First-principles data

crystal & case & theory & remark & result \\
\hline
AlN(0001) with 6.0 × 10¹⁴ HCl/cm² adsorbed on an initial termination of 75% Al–NH$_{2}$ and 25% Al–NH$_{3}$ & removal of one surface atom as NH3(g), 1.00 nm² cell & rev-vdW-DF2//r2SCAN+rVV10 & not checked against measurements; an upper bound; the polar slab has an unscreened field & ΔE$_{rem}$ (minimum over sites found, any ligands supplied by the surface) 0.69 eV \\
gas-phase dissociative electron attachment e⁻ + W(vtms)(CO)4 → W(vtms)(CO)3⁻ (rearranged) + CO & vtms: vinyltrimethylsilane & PBE0-D3(BJ)//ωB97X-D3(BJ) & not checked against measurements & 0 K thermochemical limit for the reaction 0.08 eV \\